First-principles data

Compound	Space group	System	Method	Result
In3Al3P5Sb	P3m1	-1.5% biaxial strain in the (10-10) plane	MACE-MPA-0 (machine-learned potential)	E_strain 4.323 meV/atom; mean in-plane stress (negative in compression) -1.886 GPa
K2Li4SbAs	Pmm2	+2.25% biaxial strain in the (001) plane	MACE-MPA-0 (machine-learned potential)	mean atomic volume 26.5 Å^3/atom